{"formula": "awaruite (FeNi3)", "case": "double counting: fixed, kelvin: 600", "xc": "PBEsol+DMFT at 600 K with a fixed double counting", "magnetic-ion character at the poorer band edge in DMFT, set to 0 if gapless or if a wide band determines the gap [%]": 0.0}
{"formula": "Tl3CoO6", "sg": "Cmc21", "xc": "r2SCAN+U", "theoretical band-gap energy [eV]": 0.0}
{"formula": "LuIrTeO6", "sg": "P312", "xc": "HSE06", "theoretical Eg (direct) [eV]": 3.26, "ρ_calc [g/cm³]": 8.87}
{"formula": "Ca3MnS4", "sg": "No. 166", "xc": "r2SCAN", "site magnetic moment (max.) [Bohr magnetons]": 4.46, "spontaneous magnetization [T]": 0.00, "min(E_non-FM) − EFM [meV per magnetic atom]": -3}
{"formula": "NaVF3", "sg": "No. 182", "xc": "r2SCAN+U", "ρ_calc [g/cm³]": 3.17}
{"formula": "HgZn2F6", "sg": "No. 58", "xc": "r2SCAN", "ρ_calc [g/cm³]": 6.28, "energy relative to the most stable decomposition products [meV/atom]": 43, "E_coh per atom [eV per atom]": 3.19}
{"formula": "Al3CrV2O12", "sg": "No. 12", "xc": "r2SCAN", "heat of formation [eV per atom]": -2.7}
{"formula": "CsCuSe", "sg": "No. 167", "xc": "r2SCAN+rVV10", "theoretical band-gap energy [eV]": 2.2}
{"formula": "U2AlC2", "sg": "No. 166", "xc": "r2SCAN", "remark": "the magnetic order is undecided", "magnetization M [μB per atom]": 0.4}
{"formula": "LuMn2B2", "sg": "I4/mmm", "xc": "r2SCAN", "ρ_calc [g/cm³]": 8.70, "energy relative to the most stable decomposition products [meV/atom]": 19, "E_coh per atom [eV per atom]": 5.08, "total DOS at the Fermi energy [per eV per atom]": 0.40}
{"formula": "EuIr2P2", "sg": "P4/nmm", "xc": "r2SCAN", "shear modulus μ [GPa]": 82, "elastic modulus (E) [GPa]": 214}
{"formula": "Ba3Al4Si2", "sg": "P-62m", "xc": "r2SCAN", "magnetization M [μB per atom]": 0.0}